Formula	Space group	System	Theory	Substitution energy [eV]
Ta5Si3	Fmmm, No. 69	Au-on-Si substitution (10-fold site), 1 in 12	PET-OMat-S (machine-learned potential)	1.2